Computed values

AlMe3 adsorbed on bare Ru(0001), 0.99 intact molecules per nm² by rev-vdW-DF2 (remark: at best metastable, as a reacted form is lower in r2SCAN+rVV10) → shortest bond from adsorbate Al to surface Ru 2.49 Å